PET-OMat-S (machine-learned potential) gives Y3Ni3Cd2N2 (R-3m) a min. optical phonon freq. at Γ (imag. as negative) of -32.74 1/cm.

MACE-MPA-0 (machine-learned potential) predicts that MnCoZn6 (Fm-3m) has a min. optical phonon freq. at Γ (imag. as negative) of 100.1 1/cm.